Simulation summary

Calculations on P21/m Bi2In4S9(100) on Ibam SiS2(010) with r2SCAN+rVV10 yield an interface separation energy of 0.14 J/m2, a shortest interfacial contact distance of 3.48 Å and an interface dipole of 0.33 eV.
Calculations on a film of VN(100) on CuS$_2$(100) with r2SCAN+rVV10 yield an interface separation energy of 1.27 J/m2, a shortest interfacial contact distance of 2.48 Å and a Φ(VN) − Φ(CuS$_2$) of -1.49 eV.
With r2SCAN+rVV10, we obtain for a film of LiTl(100) on YPt$_2$(100) an interface separation energy of 2.14 J/m2, a shortest interfacial contact distance of 2.51 Å and a Φ(LiTl) − Φ(YPt$_2$) of -1.04 eV.
Calculations on a film of hexagonal BN(0001) on TiPtSn(110) with r2SCAN+rVV10 yield an interface separation energy of 0.38 J/m2, a shortest interfacial contact distance of 2.75 Å and an interface dipole of -0.99 eV.